| compound | space group | lab value | method | result |
|---|---|---|---|---|
| SrMgS2 | R-3m | - | hybrid DFT (HSE06) | theoretical direct band gap 4.13 eV |
| Mg2PoTe | P3m1 | - | r2SCAN+rVV10 | theoretical direct band gap 2.28 eV |
| NaInSi2O6 | C2/c | - | hybrid DFT (HSE06) | theoretical direct band gap 5.81 eV |
| Zr2Sb2S7 | C2/m | - | r2SCAN+rVV10 | theoretical direct band gap 0.34 eV |
| Al3Be2As3I4 | #20 | - | HSE06+D3 | theoretical direct band gap 2.55 eV; crystallographic density Dx 4.43 g cm⁻³; energy above the convex hull of competing phases 28 meV per atom |
| CsAs4O6F | #191 | - | hybrid DFT (HSE06) | theoretical direct band gap 4.91 eV |
| AlCdRbF6 | #216 | - | hybrid DFT (HSE06) | theoretical direct band gap 7.48 eV |
| AlLiRb2Cl6 | #225 | - | hybrid DFT (HSE06) | theoretical direct band gap 5.52 eV |
| BiTl3O3 | #8 | - | r2SCAN+rVV10 | theoretical direct band gap 1.21 eV |
| CaScO2Cl | C2/m | - | DFT (r2SCAN) | theoretical direct band gap 5.45 eV |
| Cu5TeCl3 | #160 | - | hybrid DFT (HSE06) | theoretical direct band gap 1.34 eV |
| MoLiO3Cl | #11 | - | hybrid DFT (HSE06) | theoretical direct band gap 3.09 eV |
| Ti2Mg3O5 | #166 | - | hybrid DFT (HSE06) | theoretical direct band gap 2.28 eV |
| RhCe2Na2As3 | #194 | - | hybrid DFT (HSE06) | theoretical direct band gap 0.76 eV |
| Sn2OS | #129 | - | HSE06+D3 | theoretical direct band gap 1.80 eV; crystallographic density Dx 5.73 g cm⁻³ |
| CuYOSe | #129 | optical gap 2.58 eV (polycrystal, bulk) | hybrid DFT (HSE06) | theoretical direct band gap 2.50 eV |
| MgAl2Ge2Se6 | I-42m | - | hybrid DFT (HSE06) | theoretical direct band gap 2.73 eV |
| CsCu2NbTe4 | Ama2 | - | hybrid DFT (HSE06) | theoretical direct band gap 1.76 eV |
| NaCsTe | #129 | - | hybrid DFT (HSE06) | theoretical direct band gap 2.99 eV |
| TiNH | #216 | - | hybrid DFT (HSE06) | theoretical direct band gap 1.42 eV |
| PoO2 (polonium dioxide) | #225 | - | hybrid DFT (HSE06) | theoretical direct band gap 4.19 eV |
| Tl3SbTeS2 | Cm | - | HSE06+D3 | theoretical direct band gap 0.73 eV; crystallographic density Dx 7.58 g cm⁻³; energy above the convex hull of competing phases 66 meV per atom |
| WZnS4 | #82 | - | hybrid DFT (HSE06) | theoretical direct band gap 1.92 eV |
| Be3HCO3(OH) | #6 | - | DFT (r2SCAN) | theoretical direct band gap 5.47 eV |
| AlMgLi3Te4 | #62 | - | DFT (r2SCAN) | theoretical direct band gap 2.48 eV |
| TaAlCa2O6 | #148 | - | hybrid DFT (HSE06) | theoretical direct band gap 5.89 eV |
| rhombohedral CsGeCl3 | R3m | - | hybrid DFT (HSE06) | theoretical direct band gap 2.43 eV |
| WO5P | #85 | - | DFT (r2SCAN) | theoretical direct band gap 0.93 eV |
| HfRb2I6 | #147 | - | rev-vdW-DF2 | theoretical direct band gap 2.14 eV |
| Ba3Si6O12N2 | #147 | - | hybrid DFT (HSE06) | theoretical direct band gap 6.61 eV |
| Ba2AlSbO6 | Fm-3m | - | hybrid DFT (HSE06) | theoretical direct band gap 3.23 eV |
| Re2CdSr4O12 | #148 | - | DFT (r2SCAN) | theoretical direct band gap 2.52 eV |